Simulation summary

| Compound | Space group | Case | Method | Remark | Result |
|---|---|---|---|---|---|
| tetragonal CoWZrSi2 | I-4m2 | - | HSE | - | magnetic moment 0.50 μB per atom |
| orthorhombic AgYS2 | P212121 | Zr_Y center, 25% Zr substitution | r²SCAN | doubtful: the moment doesn't fit the electron count, so bands are partly filled on this k-mesh | net spin moment of the cell 0.718 μB; largest spin moment on one atom 0.352 μB |